First-principles data

[PBEsol at r2SCAN's lattice] baddeleyite-type HfO2, Ba_Hf-H_i complex, C1-symmetric defect with net charge -1: bond length H-O (at the defect) = 0.993 Å, distance H···O (to the nearest acceptor that the defect's H faces) = 1.839 Å
[r2SCAN] monoclinic ZrO2 in No. 14, H_i defect, C1-symmetric defect with net charge +1: bond length H-O (at the defect) = 0.978 Å, distance H···O (to the nearest acceptor that the defect's H faces) = 1.952 Å, net spin moment = 0 μB
[RPBE at r2SCAN's lattice] alpha-quartz SiO2, Al_Si-H_i complex, C1-symmetric defect with net charge 0: bond length H-O (at the defect) = 0.985 Å, distance H···O (to the nearest acceptor that the defect's H faces) = 2.174 Å